Calculated properties

- silanol-terminated SiO2(101) in the α-cristobalite structure, αOH = 4.9 OH/nm² (single silanols only), reaction O-SiMe3* + Al2Me6 → O-Al2Me5* + SiMe4 (inhibitor's displacement; following O-H* + SiMe3(NMe2) → O-SiMe3* + HNMe2; the grafted Si is bonded to one O of the surface), lateral cell area of 1.63 nm²: r²SCAN+rVV10 Bader partial charge of the reacting oxygen atom at the transition state -1.70 e, Bader partial charge of the reacting silicon atom at the transition state 2.83 e, Bader partial charge of the reacting aluminum atom at the transition state 2.44 e
- freestanding ZrO2 membrane with (001) faces and 6 cation layers, derived from the polar oIII polymorph (Pca2_1), c as the polar axis, biaxial strain of +3%, OH⁻/H⁺ adsorbed on the positive/negative polar surfaces, 1 each per 28 Å²: HSE06 on r²SCAN+rVV10 geometries (remark: not checked against measurements; includes the effect of the field from its faces' net charge) excess energy per surface area (mean of both faces, relative to the equally strained crystal and free H2O at 0 K) 1.149 J/m², energy relative to the bulk monoclinic (P21/c) phase without strain and free H2O at 0 K 481.8 meV per cation
- dissociative electron attachment to gas-phase MoF4(OH) producing MoF4⁻ and OH: ωB97M-V//ωB97X-D3(BJ) (remark: not checked against measurements) thermodynamic threshold (T = 0 K) 0.82 eV
- bare AlN (10-10) substrate, Cl atom (bonded to Al of the surface) of reacted MoO2Cl2 (split into ClMoO2 (on Al and N) and Cl (on Al)), coverage = 1.08/nm2: r²SCAN on r²SCAN+rVV10 geometries (remark: other products may be lower) ground-state Bader charge of Cl -0.82 e, atoms-in-molecules (AIM) charge on Cl with the core vacancy present and its charge counted 0.00 e, adsorbate's uptake of Bader electrons in response to core ionisation (overstates the charge transfer) 0.16